Simulation summary

According to r2SCAN meta-GGA, an O atom (bonded to 1 In, 1 Ga and 1 Zn; 2.43 Å from the defect) at interstitial H (charge -1; as H on metal; nearest metals Ga at 1.6 Å, Zn at 1.8 Å, Ga at 2.9 Å, In at 3.0 Å and Ga at 3.2 Å) in InGaZnO4 in the amorphous phase (remark: such values missed their lab check; a learned potential made the glass; usually not the lowest form at this charge) has a NQCC C_Q for ¹⁷O of 5.38 MHz and an asymmetry parameter of the nuclear quadrupole interaction of 0.38.